Compound; Space group; Method; Average Pb-site bond length (4 nearest neighbors) [Å]
PbSi3Ge4; Pm; r²SCAN; 2.633